Calculated properties

Al4CdMgO8 (F-43m) | PBE | harmonic average of the effective mass of holes over crystal directions 1.078 mₑ
rock-salt InN (Fm-3m), starting from the halite prototype | LDA | ΔH_f -0.20 eV/atom [observed: InN (P63mc): formation enthalpy = -17 kJ/mol]
Pd6Ge2Si (P-62m), ε_biax = +3.6% in the (0001) plane | PET-MAD-S 1.6 (machine-learned potential) | cell volume per atom 14.7 Å³/atom
InGaN2 (P4/mmm) | PBE (remark: doubtful) | N(E) within ~0.2 eV of E_F 0.119 states/eV per atom
LiSrGaP2 (I-4m2), -1% uniaxial strain along [110] | GW (G0W0 from PBE) | calculated min. direct gap 1.443 eV
PbAl2CaO6 (P4/mmm), at 1.5 GPa | PBEsol | N(E) within ~0.2 eV of E_F 0.596 states/eV per atom
WC-type VN | optB88-vdW (remark: doubtful) | N(E) within ~0.2 eV of E_F 0.169 states/eV per atom
MoCr2NbP4 (Pm), at 6 GPa | PBE | cell volume per atom 13.7 Å³/atom
ReSeTe (P-6m2) | rVV10 | magnetic moment 0.10 Bohr magnetons per atom
BP (Fmm2), lattice parameters set to BAs values | rev-vdW-DF2 | avg. NN distance r_NN 1.954 angstrom | avg. NN distance at the P site (3 neighbors) 1.956 angstrom
Mo2S3Se (Pmn21) | PBE+D3(BJ) | ρ 5.679 g/cm3 | avg. NN distance r_NN 2.419 angstrom | a-axis lattice constant 3.179 angstrom | unit-cell edge length b 12.28 angstrom | c-axis lattice parameter 5.500 angstrom
Ga5InP6 (Cm) | LDA | harmonic average of the effective mass of holes over crystal directions 0.211 mₑ